Simulation summary

gaseous EtOH, name: ethanol by G0W0@ωB97X-D3(BJ)//ωB97X-D3(BJ) => electron binding energy of occupied level 1, numbered downward from the highest with degenerate levels taken together 10.9 eV, electron binding energy of occupied level 2, numbered downward from the highest with degenerate levels taken together 12.5 eV, electron binding energy of occupied level 3, numbered downward from the highest with degenerate levels taken together 13.5 eV, electron binding energy of occupied level 4, numbered downward from the highest with degenerate levels taken together 13.9 eV, electron binding energy of occupied level 5, numbered downward from the highest with degenerate levels taken together 14.4 eV, electron binding energy of occupied level 6, numbered downward from the highest with degenerate levels taken together 16.4 eV
dissociation of adsorbed Si₃H₈ into adsorbed SiH₃SiH₂ and SiH₃ on the Co/Si-terminated CoSi(100) surface bearing 4.3 PF₃ per nm², slab cell with a surface area of 1.17 nm² by rev-vdW-DF2 (remark: not checked against measurements) => ΔE_rxn (species adsorbed separately) -0.66 eV
monoclinic zirconium oxide, point defect Au(Zr), charge 0, spin 1/2, about C1 symmetry, nucleus: O with 3 Zr at 2.08 to 2.18 Å, 2.71 Å from the atom with the most spin by HSE06 (remark: this charge is never the stable one) => site-projected net spin of p character (PAW sphere) 0.018 electrons
bare NiSi(010), in the setting Pnma, whose b is the shortest axis, W atom (in Cl4W; bonded to 4 Cl, and to Si and Ni of the surface) of reacted WCl5 (split into Cl4W (on Ni and Si) and Cl (on Si)), coverage 0.89 per nm² by PBEsol ΔSCF on r²SCAN+rVV10 geometries (remark: not checked against measurements; the thin slab distorts; the surface is metastable, as it has a lower form; other products may be lower; about the mean of a spin-split line; less sure for a transition metal in a compound) => XPS chemical shift of W 4f7/2 vs. W bonded to 6 F in WF₆(g) (adsorbate-free surface work function added) -8.59 eV
non-crystalline In–Ga–Zn oxide with [In]:[Ga]:[Zn] = 1:3:6, O atom (bonded to 1 In and 3 Zn; 2.76 Å from the defect) at interstitial H (charge -1; as a hydroxyl; nearest metals Ga at 2.5 Å, Zn at 2.5 Å, In at 3.0 Å, In at 3.0 Å and Ga at 3.0 Å) by LAK on r²SCAN geometries (remark: such values missed their lab check; a learned potential made the glass; it may ionize in a larger cell; metals trap two of the electrons, and in HSE06 such forms are almost never as stable as charge +1) => nuclear quadrupole coupling constant C_Q of ¹⁷O -2.03 MHz
4H-SiC(11̄00)/SiO₂ interface structure, O atom (bonded to 2 Si at 1.56 to 1.70 Å with an angle of 166°; 2.4 Å from the defect's centre; 3.8 Å into the amorphous SiO2 from the interface) at an O vacancy (charge +2; 2.6 Å into the amorphous SiO2 from the interface) in a stack by HSE06 (remark: one small model of the interface) => ground-state intrinsic atomic orbital charge q_IAO of O -0.88 e
NiF2(110), top Ni atom (originally bonded to 5 F) carrying 1 H (the surface has 1 F fewer), 1.20 nm² cell by r²SCAN+rVV10 => q_Bader(Ni) 1.30 e, displacement of the Ni atom toward the vacuum -0.38 Å, length of the shortest bond between Ni and a surface atom 1.98 Å, number of bonds still linking the Ni atom to the surface 4
disilicon dinitride oxide (#36), sinoite structure, c < b < a convention, loaded in tension along [010], lateral stresses free to relax by PBEsol => tensile stress (true) at 1% extension 2.12 GPa, tensile stress (true) at 2.5% extension 5.40 GPa, tensile stress (true) at 5% extension 11.0 GPa, tensile stress (true) at 7.5% extension 16.6 GPa, tensile stress (true) at 10% extension 22.1 GPa, tensile stress (true) at 12.5% extension 27.4 GPa
amorphous In-Ga-Zn oxide (In:Ga:Zn = 3:1:1), O atom (bonded to 2 In and 1 Ga; 3.23 Å from the defect) at interstitial H (charge -1; as H on metal; nearest metals In at 1.9 Å, In at 2.2 Å, Ga at 2.8 Å, Zn at 2.9 Å and In at 2.9 Å) by HSE06 on r²SCAN geometries (remark: such values missed their lab check; a learned potential made the glass; usually not the lowest form at this charge) => nuclear quadrupole coupling constant C_Q of ¹⁷O -5.38 MHz
hafnium orthosilicate (#141), Si(Hf)-Hᵢ complex, energetically preferred configuration in each charge state by r2SCAN (remark: the supercell may bias an open shell's anisotropy; not checked against measurements) => dΔE_f/dε for (001) in-plane biaxial strain (positive in tension), q = +2, εF = 0 at the VBM 260 meV/%, rate of change of the formation energy with uniaxial-stress tensile strain along [100], q = +2, Fermi energy at the valence band edge, lowest value over orientations 43 meV/%, formation energy change per unit tensile strain under [100] uniaxial stress, highest value over orientations, q = +2, EF at the valence band maximum 204 meV/%
wurtzite GaN (P63mc), Mn on Ga's site next to Zn on Ga's site, charge -1, spin 2, about Cs symmetry, nucleus: Ga with 4 N at 1.93 to 1.95 Å, 3.21 Å from the atom with the most spin, mean of 2 alike by r²SCAN on HSE06 geometries (remark: the isotropic part lacks core polarization; in a test radical the isotropic part was over 25% off the all-electron value) => isotropic hyperfine parameter a(⁶⁹Ga) 17.0 MHz, ⁶⁹Ga anisotropic hyperfine parameter b (A∥ = a + 2b) 0.83 MHz
Co diffusion along the coincidence interface of Cu(111) with two sheets of 2H-MoS2, lattices matched 19:12 by surface cells, in-plane rotation 6.6°, MoS₂ lattice strained to fit by -0.2% and -0.2% by r²SCAN+rVV10 (remark: the same calculation in r2SCAN missed its lab check; an idealized interface) => solute segregation energy from the preferred site in bulk copper (negative for binding) -0.03 eV
gas-phase ion-pair formation e⁻ + Pt(OH)(dmap) → Pt(dmap)⁺ + OH⁻ + e⁻, dmap: 1-dimethylamino-2-propoxo by PBE0-D3(BJ)//ωB97X-D3(BJ) (remark: not checked against measurements) => thermochemical threshold at 0 K 8.65 eV
bare (0001) face of beta-Si₃N₄, C atom (bonded to 3 H and N; one of 6 alike) of intact adsorbed SiH(NMe2)3, coverage = 0.67/nm2 by HSE06 ΔSCF on r²SCAN+rVV10 geometries (remark: not checked against measurements; the surface is metastable, as it has a lower form; at best metastable, as a reacted form is lower) => ΔBE(C 1s) vs. C bonded to 3 H and N in SiH(NMe2)3(g) 0.51 eV
a-InZnO (In:Zn = 1:3), Zn atom (neighbours O at 1.93, 1.94 and 1.96 Å; H at 1.68 Å; nearest metal Zn at 2.70 Å; 1.68 Å from the defect) at interstitial H (charge -1; as H on metal; nearest metals Zn at 1.7 Å, In at 1.9 Å, Zn at 2.2 Å, In at 2.5 Å and Zn at 2.9 Å) by LAK ΔSCF on r²SCAN geometries (remark: not checked against measurements; a learned potential made the glass; usually not the lowest form at this charge; without the cell's charged background, about 0.2 eV higher per unit of positive charge) => core-electron binding energy shift ΔCEBE of Zn 2p from the Zn mean in the defect-free film -0.13 eV
aqueous Si-H hydrolysis of the SiGe model cluster SiH(GeH₃)(OH)-H by H2O, associative pathway in pure water, 3 extra explicit H2O by ωB97M-V/C-PCM//B3LYP-D4 (remark: this method missed its lab check; the change with temperature is unreliable) => decadic logarithm of the Eyring–Polanyi rate per bond in s⁻¹ at 80 °C in neat water -4.5, decadic logarithm of the Eyring–Polanyi rate per bond in s⁻¹ at 160 °C in neat water -2.9
a-GaZnO (Ga:Zn = 5:1), O atom (bonded to 3 Ga; to 2 Ga without the defect; 2.82 Å from the defect) at an O vacancy holding one H (charge +1; as H on metal; the missing O was bonded to 3 Ga; nearest metals Ga at 1.6 Å, Ga at 1.9 Å, Ga at 3.0 Å, Ga at 3.2 Å and Ga at 3.6 Å) by HSE06 on r²SCAN geometries (remark: such values missed their lab check; a learned potential made the glass; includes a lasting rearrangement of the glass) => nuclear quadrupole coupling constant C_Q of ¹⁷O 6.65 MHz
Si(NHSiH₃)F₂-NHSiH₃ + 2 HF reaction in water (Si–N cleavage, silicon nitride cluster model), extra explicit H2O: 3, etchant: 1 mol/L, preassociated, mechanism: associative by r²SCAN-D4/SMD//B3LYP-D4 (remark: this method missed its lab check; the change with temperature is unreliable; ωB97M-V's Si-N barriers are far below those from measured etch rates) => log10 of the pseudo-first-order Eyring rate constant per bond in s⁻¹ at 80 °C and 1 mol/L preassociated etchant 6.3
V_O near the interfaces of a HfO₂/SiO₂ bilayer on Si(110), 1.2 Å into the amorphous SiO2 from interface 1, the upper (110) face of Si against SiO2, at a site bonded to 2 Si, Fermi level at the VBM of Si, against O2 molecules by r2SCAN (remark: one site in one model; not converged with the cell's size; not checked against measurements) => formation energy for a defect charge of +1 6.61 eV
4H-silicon carbide (#186), Hᵢ-Oᵢ complex, N↑ − N↓ equivalent to 1 μB at q = 0 and 0 μB at q = -1, higher-lying local minimum at q = 0 by HSE06 + one-dimensional multiphonon theory (remark: one charge is never the lowest (negative U); other routes probably dominate; such values missed their lab check badly, and real capture can be far faster) => electron capture cross-section σn at room temperature via direct multiphonon emission, defect charge q = 0 before capture 6.9e-21 cm², electron capture cross-section σn at 150 K via direct multiphonon emission, defect charge q = 0 before capture 5.7e-21 cm², electron capture cross-section σn at 450 K via direct multiphonon emission, defect charge q = 0 before capture 1.6e-20 cm², direct multiphonon rate coefficient for electron capture at room temperature into the defect with initial charge q = 0 1.4e-13 cm³/s, apparent activation energy for thermally activated electron capture, from σn(T) near 300 K, capture at charge 0 0.03 eV
low-density amorphous structure of InGaZnO₄ at 5.24 grams per cubic centimetre, In atom (neighbours O at 1.98, 2.06 and 2.09 Å; H at 1.90 Å; nearest metal Zn at 3.31 Å; 1.9 Å from the defect) at an O vacancy holding one H (charge 0; as H on metal; the missing O was bonded to 2 In, 1 Ga and 1 Zn; nearest metals Zn at 1.7 Å, Ga at 1.9 Å, In at 2.3 Å, In at 2.6 Å and In at 3.9 Å) by HSE06 on r²SCAN geometries (remark: not checked against measurements; a learned potential made the glass; this method's Ga and In couplings were 30 to 70% too small in two measured radicals; the isotropic part lacks core polarization; this form is never the stable one in HSE06) => isotropic hyperfine interaction with the indium-115 nucleus 461 MHz, smallest-magnitude principal value of the ¹¹⁵In hyperfine tensor 426 MHz, principal ¹¹⁵In hyperfine coupling constant of intermediate magnitude 428 MHz, ¹¹⁵In A-tensor principal value (largest by absolute value) 529 MHz
O diffusion along the Σ9 (114)[1-10] symmetric tilt grain boundary in fcc Ir by PBEsol (remark: the same calculation in r2SCAN missed its lab check) => substitutional oxygen energy relative to the most stable oxygen state there 0.00 eV, energy of O in the interstitial position above its ground-state configuration there 0.15 eV
a-GaZnO (Ga:Zn = 1:2), O atom (neighbours Ga at 1.84 Å (which has 4 O), Zn at 1.96 Å (4 O), Zn at 2.02 Å (4 O), Ga at 2.12 Å (4 O); 2.95 Å from the defect) at an O vacancy holding one H (charge +1; as H on metal; the missing O was bonded to 2 Ga and 1 Zn; nearest metals Zn at 1.9 Å, Ga at 2.0 Å, Ga at 2.4 Å, Zn at 3.2 Å and Ga at 3.3 Å) by r2SCAN (remark: not checked against measurements; a learned potential made the glass; without the cell's charged background, about 0.2 eV higher per unit of positive charge; with the core hole its sign may differ) => O 1s BE shift (initial state only) vs. mean O BE of the defect-free film 0.54 eV, initial-state contribution to the O 1s binding energy shift, referenced to the same atom with no defect present 0.47 eV
interstitial H in amorphous In-W-Zn oxide (In:W:Zn = 3:1:2), mean over sites by HSE06 (relaxed in HSE06) (remark: a learned potential made the glass; not checked against measurements; in r2SCAN it would probably ionise first at some sites) => min. hopping barrier (single hop), H moving among metals, charge state -1 0.90 eV